Simulation summary

The reaction O(g) → O(surface) on initially bare ZrN(100), after adsorbing 1.2 O per nm² (0.84 nm² cell) was studied in rev-vdW-DF2//r²SCAN+rVV10 (remark: not checked against measurements; a rebuilt layer, which a real surface needn't reach), where its cumulative average reaction energy up to this coverage, starting from zero equals -6.41 eV.
The reaction HCl(g) → Cl(surface) + 1/2 H2(g) on initially bare Rh(100), after adsorbing 3.5 Cl per nm² (1.15 nm² cell) was studied in RPBE//r²SCAN+rVV10 (remark: r2SCAN+rVV10 missed its lab check), where its cumulative average reaction energy up to this coverage, starting from zero equals -0.90 eV.
Within HSE06//r²SCAN+rVV10, the reaction O(surface) + 1/2 S2(g) → S(surface) + 1/2 O2(g) on initially bare rutile TiO2(110), after replacing 7.8 O per nm² by S (1.15 nm² cell) (remark: not checked against measurements; sensitive to the slab's thickness) is found to have a cumulative average reaction energy up to this coverage, starting from zero of 2.38 eV.